Computed values

C5H3AgO3 in P21/c
functional: r²SCAN+rVV10
EFG V$_{zz}$ (Ag): -13.1 ×10²¹ V/m²
Ag-site field-gradient asymmetry parameter: 0.43

Zn$_5$Ga$_2$ intermetallic in Ibam
functional: DFT (r2SCAN)
average Bader volume per Zn atom: 15.3 Å³
average Bader volume per Ga atom: 17.4 Å³

A15 Cr$_3$Ir
functional: DFT (r2SCAN)
D(E$_F$): 0.94 per eV per atom

francium rubidium fluoride Fr$_3$RbF$_4$ in Cmmm
functional: DFT (r2SCAN)
avg. Bader charge (Fr): 0.90 e
avg. Bader charge (Rb): 0.89 e
avg. Bader charge (F): -0.90 e

zirconium tungsten antimonide Zr$_{10}$WSb$_5$ in I422
functional: DFT (r2SCAN)
real part of the dielectric function at 633 nm: 1.8
imaginary permittivity ε″ at 633 nm: 20

bismuth scandium molybdenum oxide BiScMoO$_6$ in P$\bar{3}$1c
functional: DFT (r2SCAN)
calculated E$_g$^dir: 1.58 eV
calculated band gap with SOC: 0.94 eV

U$_2$Ir$_2$Sn intermetallic in P4/mbm
functional: DFT (r2SCAN)
maximum sphere-projected spin moment: 1.77 Bohr magnetons
energy of the lowest competing magnetic order relative to the lowest altermagnetic order: -22 meV per magnetic atom

Ca$_4$Al intermetallic in Ibam
functional: DFT (r2SCAN)
D(E$_F$): 1.07 per eV per atom

CaIrInSn intermetallic in Amm2
functional: DFT (r2SCAN)
avg. Bader charge (Ca): 1.40 e
avg. Bader charge (Ir): -1.61 e
avg. Bader charge (In): 0.16 e
avg. Bader charge (Sn): 0.05 e

BaGa$_2$Sn$_2$ intermetallic in I4/mmm
functional: DFT (r2SCAN)
D(E$_F$): 0.32 per eV per atom

C$_{22}$H$_{20}$F$_{12}$HgN$_4$P$_2$ in P$\bar{1}$
functional: r²SCAN+rVV10
E above hull: 183 meV per atom
cohesion energy: 4.85 eV per atom
ρ$_{calc}$: 2.35 g/cm^3
SOC-corrected formation energy: -0.691 eV per atom

Dy3NiSi2 in Pnma
functional: DFT (r2SCAN)
average Bader volume per Dy atom: 18.5 Å³
average Bader volume per Ni atom: 18.0 Å³
average Bader volume per Si atom: 28.1 Å³

K4Pa3SnO12 in Im-3m
functional: DFT (r2SCAN)
Sn–O nearest-neighbor distance: 2.11 Å
Pa–O nearest-neighbor distance: 2.15 Å
K–O nearest-neighbor distance: 3.03 Å

manganese copper gallium carbide Mn$_4$CuGaC$_2$ in P$\bar{6}$m2
functional: DFT (r2SCAN)
E$_f$: -0.07 eV per atom

calcium zinc silicide Ca$_2$Zn$_2$Si$_3$ in Cmcm
functional: DFT (r2SCAN)
elastic stiffness constant C$_{11}$: 96.1 GPa
elastic stiffness constant C$_{12}$: 35.2 GPa
elastic stiffness constant C$_{13}$: 51.9 GPa
elastic stiffness constant C$_{22}$: 165 GPa
elastic stiffness constant C$_{23}$: 31.8 GPa
elastic stiffness constant C$_{33}$: 142 GPa

Sc$_6$Ru$_5$Cu intermetallic in Immm, 99Ru Mössbauer spectrum
functional: DFT (r2SCAN)
⟨δ⟩ relative to Ru metal: -0.10 mm/s

lanthanum iridium germanide LaIrGe in I4$_1$md
functional: DFT (r2SCAN)
remark: metallic, and in good metals electrons carry most of the heat
electronic heat conductivity λ$_e$ at 300 K by the Wiedemann–Franz–Lorenz law: 8.6 W/m·K
Pugh ratio (K/G): 4.13
speed of sound (longitudinal): 3.93 km s⁻¹
transverse elastic wave velocity v$_t$: 1.68 km s⁻¹
average elastic wave velocity v$_m$: 1.90 km s⁻¹
Debye temperature (Θ$_D$): 200 K
κ$_L$,min: 0.51 W/m·K

lanthanum tin germanide La$_5$Sn$_2$Ge$_2$ in Cmce
functional: DFT (r2SCAN)
Sn 5p electron count per atom (filled states): 3.0
occupied Sn 5p band centre relative to E$_F$: -1.40 eV
Ge 4s electron count per atom (filled states): 1.4
occupied Ge 4s band centre relative to E$_F$: -8.00 eV
Ge 4p electron count per atom (filled states): 2.9
occupied Ge 4p band centre relative to E$_F$: -1.89 eV

Bi4Cu3V2O14 in P-1
functional: DFT (r2SCAN)
electron DOS effective mass: 10 m0
300 K effective density of conduction-band states N$_C$: 8e+20 cm^-3
separation between the lowest conduction band and the next one of the same spin: 0.00 eV
hole effective mass: 12 m0
hole density-of-states effective mass: 10 m0
valence-band effective DOS at 300 K: 8.1e+20 cm^-3

lithium manganese indium sulfide LiMnIn$_4$S$_8$ in Cm
functional: DFT (r2SCAN)
Mn 3d electron count per atom (filled states): 5.2
occupied Mn 3d band centre relative to E$_F$: -3.44 eV
In 5s electron count per atom (filled states): 0.9
occupied In 5s band centre relative to E$_F$: -6.64 eV
In 5p electron count per atom (filled states): 1.5
S 3p electron count per atom (filled states): 4.7

Mg$_5$Rh$_6$In intermetallic in Immm
functional: DFT (r2SCAN)
perceptual lightness L*: 78
colour parameter a*: 1
CIELAB b* (+ yellow, − blue): 2
chroma in the CIE L*a*b* colour space: 2

cobalt vanadium oxide CoV$_3$O$_8$ in P1
functional: hybrid DFT (HSE06)
calculated band-gap energy: 2.20 eV

cadmium orthoborate (Cd$_3$(BO$_3$)$_2$) in P$\bar{1}$
functional: DFT (r2SCAN)
shear modulus G: 31.5 GPa
Young's modulus (Y): 86.3 GPa
ν: 0.37
ρ$_{calc}$: 5.61 g/cm^3
B: 105 GPa
universal anisotropy index (5G_V/G$_R$ + K$_V$/K$_R$ − 6): 0.49

ordered Sr$_{0.5}$Ca$_{0.5}$GeN$_2$ in I$\bar{4}$
functional: DFT (r2SCAN)
dE_g/dP: 37.0 meV/GPa
calculated change in band gap per unit volumetric strain: -4.14 eV
calculated direct-gap volume deformation potential a$_V$: -4.14 eV
B: 112 GPa

CaZn$_2$Al$_4$ intermetallic in Cmmm
functional: DFT (r2SCAN)
worst-axis resistivity scaling figure of merit ρ$_0$ × λ: 22.3 ×10⁻¹⁶ Ω m²

pyrite-type CdSe$_2$ in Pa$\bar{3}$
functional: r²SCAN+rVV10
average Bader volume per Cd atom: 18.0 Å³
average Bader volume per Se atom: 27.6 Å³

BiBO3 in P2/c
functional: hybrid DFT (HSE06)
calculated band-gap energy: 3.79 eV

scandium rhodium boride ScRh$_2$B$_3$ in Cmcm
functional: DFT (r2SCAN)
reflectance at a wavelength of 450 nm: 45 %
reflectance at a wavelength of 550 nm: 49 %
reflectance at a wavelength of 633 nm: 52 %
reflectance at a wavelength of 650 nm: 52 %

gadolinium vanadium oxide Gd$_5$V$_2$O$_{12}$ in C2
functional: r²SCAN+U
net magnetization: 0.37 T

MgRh4Ir in C2/m
functional: DFT (r2SCAN)
ε$_2$^inter(0.5 eV): 181
ε$_2$^inter(0.75 eV): 121
ε$_2$^inter(1 eV): 87
ε$_2$^inter(1.25 eV): 65
ε$_2$^inter(1.5 eV): 45
ε$_2$^inter(2 eV): 27

RbC$_2$O$_2$ in C2/m
functional: DFT (r2SCAN)
E above hull: 247 meV per atom
cohesion energy: 5.44 eV per atom
ρ$_{calc}$: 2.87 g/cm^3

IrSi3P3 in P1
functional: DFT (r2SCAN)
elastic stiffness constant C$_{24}$: -2.4 GPa
elastic stiffness constant C$_{25}$: 18.4 GPa
elastic stiffness constant C$_{26}$: 21.8 GPa
elastic stiffness constant C$_{34}$: -15.7 GPa
elastic stiffness constant C$_{35}$: -19.4 GPa
elastic stiffness constant C$_{36}$: -29.4 GPa